Simulation summary

formula  symmetry  case  theory  remark  result
cubic C  Fd-3m  substitutional Al, charge -1, no free-carrier scattering, 1e20 defects/cm³  HSE06 (partly with r2SCAN force constants) + T-matrix and Boltzmann transport  the same calculation in r2SCAN missed its lab check on dopants that give free carriers  mean rate of pure mass-difference scattering of phonons by defects at 4 THz 0.067 ns⁻¹; mean rate of pure mass-difference scattering of phonons by defects at 6 THz 0.39 ns⁻¹; mean rate of pure mass-difference scattering of phonons by defects at 8 THz 1.5 ns⁻¹; mean rate of pure mass-difference scattering of phonons by defects at 12 THz 16 ns⁻¹; mean rate of pure mass-difference scattering of phonons by defects at 16 THz 92 ns⁻¹; mean rate of pure mass-difference scattering of phonons by defects at 24 THz 55 ns⁻¹
4H-SiC(0001), with one H on each top Si atom, after adsorbing 2.0 O per nm²  -  reaction O(g) → O(surface), 0.98 nm² cell  HSE06//r2SCAN+rVV10  r2SCAN+rVV10 missed its lab check on metals; a rebuilt layer, which a real surface needn't reach; on the hexagonally stacked one of this polytype's two terraces  average ΔE of reaction over the coverage range from zero to the present coverage -6.11 eV
Al-terminated Al3Ti(110): AlH2(CH3CH(CH3)O)* -> AlH(CH3CH(CH3)O)* + H*  -  -  harmonic transition-state theory on RPBE//rev-vdW-DF2  -  base-10 logarithm of the forward reaction rate constant in s⁻¹ at 200 °C 9.3; base-10 logarithm of the forward reaction rate constant in s⁻¹ at 300 °C 10.0; base-10 logarithm of the forward reaction rate constant in s⁻¹ at 400 °C 10.6; lg(k_rev/s⁻¹) at 300 °C, site-normalised, unit coverages 10.6; log10 of the reactive uptake coefficient per gas-surface collision at T = 300 °C 0.0
Al2SiO5 in non-crystalline form  -  one He atom, at one cell's bottleneck, in a ring of 3 Al, 2 Si and 5 O atoms, centred 1.78 Å from the nearest atom of the undisturbed glass, closest contact He to O 2.06 Å  rev-vdW-DF2 on r2SCAN+rVV10 geometries  not checked against measurements; a learned potential made the glass  E_TS − E_gas for permeation (TS: highest point of the easiest path through the glass, gas: free-gas reference state) 1.16 eV